DFT results

Formula  Case  Functional  Remark  Polarization reversal barrier [meV per formula unit]  Energy of the switched state referenced to the as-built state, dopants staying on the same sites [meV per formula unit]  Spontaneous polarisation along c, taken as half the switched charge [μC/cm2]
wurtzite ZnO with La on 4.17% of the cation sites and compensating vacancies on 2.08% of the cation sites  stress-free, one quasi-random Zn45La2O48 cell, uniform polarization reversal through the layered hexagonal structure  GGA-PBEsol  not checked against measurements  126.3  0.0  85.3